Simulation summary

[WO<sub>2</sub>(H<sub>3</sub>SiO<sub>4</sub>)<sub>2</sub>(H<sub>2</sub>O)<sub>2</sub>]⁰(aq) (distorted octahedral, singlet, ligand bound by 2 O, protonated at O ×6; ligand, in any protonation state: silicate) was studied in ωB97M-V/SMD//B3LYP-D4 with no outer waters, where its HOMO energy equals -10.719 eV, its LUMO energy (may be a diffuse state) equals 0.455 eV, its continuum solvation energy equals -231.3 kJ/mol and its dipole moment equals 23.39 D. the aqueous [Au(HSO<sub>4</sub>)(OH)(H<sub>2</sub>O)<sub>2</sub>]⁺ ion (square planar, singlet, ligand bound by 1 sulfuryl O, protonated at sulfuryl O; ligand, in any protonation state: sulfate) was studied in ωB97M-V/SMD//B3LYP-D4 with no outer waters, where its HOMO energy equals -11.469 eV, its LUMO energy (may be a diffuse state) equals -2.203 eV, its continuum solvation energy equals -489.7 kJ/mol and its dipole moment (about the center of mass) equals 22.73 D. Within ωB97M-V/SMD//B3LYP-D4 with no outer waters, aqueous [La(OH)2(H2O)5]⁺ (distorted pentagonal bipyramidal, singlet) is found to have a HOMO energy of -10.076 eV, a LUMO energy (may be a diffuse state) of 0.329 eV, a continuum solvation energy of -486.4 kJ/mol and a dipole moment (about the center of mass) of 18.87 D. aqueous [As(C3H2O4)(OH)4]⁻ (trigonal bipyramidal, singlet, ligand bound by 1 carboxyl O; ligand, in any protonation state: malonate) was studied in ωB97M-V/SMD//B3LYP-D4 with no outer waters, where its HOMO energy equals -9.825 eV, its LUMO energy (may be a diffuse state) equals 0.600 eV, its continuum solvation energy equals -294.4 kJ/mol and its dipole moment (about the center of mass) equals 15.17 D. the aqueous [Ni(C<sub>3</sub>H<sub>3</sub>O<sub>4</sub>)(H<sub>2</sub>O)<sub>4</sub>]⁺ ion (octahedral, triplet, ligand bound by 2 carboxyl O, protonated at carboxyl O; ligand, in any protonation state: malonate) was studied in ωB97M-V/SMD//B3LYP-D4 with no outer waters, where its HOMO energy equals -10.131 eV, its LUMO energy (may be a diffuse state) equals 0.474 eV, its continuum solvation energy equals -401.2 kJ/mol and its dipole moment (about the center of mass) equals 15.70 D. Within ωB97M-V/SMD//B3LYP-D4 with no outer waters, the [Hg(C<sub>2</sub>H<sub>8</sub>N<sub>2</sub>)(H<sub>2</sub>O)<sub>3</sub>]²⁺ complex in water (distorted square pyramidal, singlet, ligand bound by 2 amine N; ligand, in any protonation state: ethylenediamine) is found to have a HOMO energy of -10.320 eV, a LUMO energy (may be a diffuse state) of -0.172 eV, a continuum solvation energy of -853.6 kJ/mol and a dipole moment (about the center of mass) of 5.76 D. [Cu(C<sub>2</sub>HO<sub>4</sub>)(H<sub>2</sub>O)<sub>2</sub>]⁰(aq) (roughly seesaw, singlet, ligand bound by 2 carboxyl O, protonated at carboxyl O; ligand, in any protonation state: oxalate) was studied in ωB97M-V/SMD//B3LYP-D4 with no outer waters, where its HOMO energy equals -8.429 eV, its LUMO energy (may be a diffuse state) equals 0.546 eV, its continuum solvation energy equals -122.2 kJ/mol and its dipole moment equals 10.68 D. [CuF<sub>4</sub>]2- (solvent: water) (square planar, doublet) was studied in ωB97M-V/SMD//B3LYP-D4 with no outer waters, where its HOMO energy equals -9.778 eV, its LUMO energy (may be a diffuse state) equals 0.827 eV, its continuum solvation energy equals -915.5 kJ/mol and its dipole moment (about the center of mass) equals 0.02 D. Within ωB97M-V/SMD//B3LYP-D4 with no outer waters, [CrF<sub>6</sub>]3- (solvent: water) (octahedral, quartet) is found to have a HOMO energy of -9.052 eV, a LUMO energy (may be a diffuse state) of 1.173 eV, a continuum solvation energy of -1922.2 kJ/mol and a dipole moment (about the center of mass) of 0.00 D. the singly charged C<sub>7</sub>H<sub>6</sub>NO<sub>4</sub> cation in the aqueous phase (singlet, protonated at carboxyl O ×2 and ring N; ligand, in any protonation state: dipicolinate) was studied in ωB97M-V/SMD//B3LYP-D4 with no outer waters, where its HOMO energy equals -11.040 eV, its LUMO energy (may be a diffuse state) equals -1.176 eV, its continuum solvation energy equals -268.0 kJ/mol and its dipole moment (about the center of mass) equals 4.01 D. the aqueous [V(H<sub>2</sub>O)<sub>6</sub>]³⁺ ion (octahedral, triplet) was studied in ωB97M-V/SMD//B3LYP-D4 with no outer waters, where its HOMO energy equals -11.356 eV, its LUMO energy (may be a diffuse state) equals -1.469 eV, its continuum solvation energy equals -1958.1 kJ/mol and its dipole moment (about the center of mass) equals 0.09 D. Within ωB97M-V/SMD//B3LYP-D4 with no outer waters, the aqueous [Cu(OH)4]⁻ ion (square planar, singlet) is found to have a HOMO energy of -10.321 eV, a LUMO energy (may be a diffuse state) of -1.123 eV, a continuum solvation energy of -277.8 kJ/mol and a dipole moment (about the center of mass) of 0.07 D. aqueous [TeOF6]²⁻ (pentagonal bipyramidal, singlet) was studied in ωB97M-V/SMD//B3LYP-D4 with no outer waters, where its HOMO energy equals -10.836 eV, its LUMO energy (may be a diffuse state) equals -0.901 eV, its continuum solvation energy equals -830.6 kJ/mol and its dipole moment (about the center of mass) equals 2.53 D. Within ωB97M-V/SMD//B3LYP-D4 with no outer waters, [Ca(C<sub>2</sub>H<sub>6</sub>O<sub>7</sub>P<sub>2</sub>)(H<sub>2</sub>O)<sub>5</sub>]⁰(aq) (capped trigonal prismatic, singlet, ligand bound by 2 phosphoryl O, protonated at alcohol O and phosphoryl O ×2; ligand, in any protonation state: 1-hydroxyethane-1,1-diphosphonate) is found to have a HOMO energy of -9.408 eV, a LUMO energy (may be a diffuse state) of 0.457 eV, a continuum solvation energy of -370.9 kJ/mol and a dipole moment of 30.00 D. aqueous [La(OH)3(H2O)4] (roughly pentagonal bipyramidal, singlet) was studied in ωB97M-V/SMD//B3LYP-D4 with no outer waters, where its HOMO energy equals -10.027 eV, its LUMO energy (may be a diffuse state) equals 0.470 eV, its continuum solvation energy equals -219.2 kJ/mol and its dipole moment equals 11.13 D. Within ωB97M-V/SMD//B3LYP-D4 with no outer waters, [MoO<sub>3</sub>(C<sub>2</sub>H<sub>3</sub>NO<sub>2</sub>)]2- (solvent: water) (distorted trigonal bipyramidal, singlet, ligand bound by 1 O on N and 1 carbonyl O; ligand, in any protonation state: acetohydroxamate) is found to have a HOMO energy of -8.142 eV, a LUMO energy (may be a diffuse state) of 1.038 eV, a continuum solvation energy of -866.0 kJ/mol and a dipole moment (about the center of mass) of 6.85 D.